Simulation summary

| Compound | Space group | Case | experimental value | Theory | Remark | Result |
|---|---|---|---|---|---|---|
| AlGa₃O₄ | C2, No. 5 | - | - | PBEsol | - | transverse speed of sound in a polycrystal 3.334 km/s; elastic Debye temperature 467.3 K |
| ScInAl₂N₄ | R3m, No. 160 | - | - | r2SCAN | - | lattice constant a 3.061 Å; lattice constant c 30.06 Å; density 5.510 g/cm³; mean distance to the nearest neighbour 2.138 Å; shortest distance from Sc to its first shell of neighbours 2.193 Å; longest distance from Sc to its first shell of neighbours 2.210 Å |
| La₃Y₃Au₄Zn₂ | I4/mmm, No. 139 | - | - | vdW-DF-C09 | doubtful: it includes the strain energy of another functional's geometry | energy of mixing from Y3Au2Zn and La3Au2Zn in the P4/mmm structure 24.08 meV/atom |
| TaIrCu₄ | F-43m, No. 216 | - | - | HSE06 | - | volume 12.7 Å³ per atom |
| Pb3Hg3SeTe5 | Pmm2 | - | - | PBEsol | doubtful | mean electronic relative permittivity 12.57; long-wavelength refractive index (mean over directions) 3.545 |
| Ga₃Al₅ | Cmmm, No. 65 | - | - | HSE06 | doubtful: it relaxed to a cell whose proportions differ from the given one's by over 8% | density of states within about 0.2 eV of the Fermi level 0.345 states/eV per atom |
| Zr₈CN | Fm-3m, No. 225 | - | - | LDA | - | density of states within about 0.2 eV of the Fermi level 1.007 states/eV per atom |
| RbSnSb | R3m, No. 160 | fixed RbSnAs cell | - | mBJ | - | calculated smallest direct gap 1.866 eV |
| RbLiZrF₆ | P312, No. 149 | - | - | HSE06 | - | calculated smallest direct gap 9.395 eV |
| CdZn₃SeTe₃ | R3m, No. 160 | - | - | Stillinger-Weber (force field) | - | bulk modulus 59 GPa |
| Hf₂TiSiO₈ | Cmm2, No. 35 | - | - | BEEF-vdW | - | formation energy -3.12 eV per atom |
| D022 TaAl₃ | I4/mmm, No. 139 | - | - | rSCAN | - | density of states within about 0.2 eV of the Fermi level 0.149 states/eV per atom |
| NaTbO₂ | I4₁/amd, No. 141 | biaxial ε∥ = +0.5%, (001) plane | - | r2SCAN | - | volume 13.8 Å³ per atom |
| Bi2Sn3P6 | R3m | - | - | vdW-DF2 | - | density of states within about 0.4 eV of the Fermi level 0.282 states/eV per atom |
| CdGe2Br6 | C2/m | - | - | rVV10 | doubtful | electron effective mass 0.65 electron masses |
| Mg₃SnSe₄ | Cmmm, No. 65 | - | - | HSE06 | - | calculated band gap 1.02 eV |
| Y₃TeS₂ | P-3m1, No. 164 | - | - | PBEsol | - | phonon-limited resistivity at 300 K 45.9 μΩ cm |
| Rb3LuCl6 | R-3 | - | - | r2SCAN | - | electron effective mass 0.47 electron masses |
| MgScTiCSn | Pmmm, No. 47 | ε_[010] = +2.25%, uniaxial | - | HSE03 | - | volume 17.0 Å³ per atom |
| SnPb₅SiC | I-4, No. 82 | - | - | r2SCAN | - | density of states within about 0.4 eV of the Fermi level 0.239 states/eV per atom; highest zone-centre vibration of the computed cell 432.8 cm⁻¹ |
| ScGaAl2O6 | R3m | - | - | PBEsol | - | hole mass (harmonic mean over directions) 0.887 m_e; shear modulus (Hill average) 89.29 GPa; Young's modulus (Hill average) 234.2 GPa; elastic constant C11 327.1 GPa; elastic constant C12 197.5 GPa |
| CaLaSe₂ | R-3m, No. 166 | - | - | rVV10 | - | formation energy -1.98 eV per atom |
| rhombohedral Bi₂Se₃ | - | ε_[0001] = -3%, uniaxial | unstrained Bi2Se3 (tetradymite, R-3m): band gap 0.27 eV (298 K) | HSEsol | - | calculated smallest direct gap 0.551 eV |
| MgAgAs-type TiPtGe | - | - | - | LDA | without LO-TO splitting | highest zone-center phonon 252 cm⁻¹ |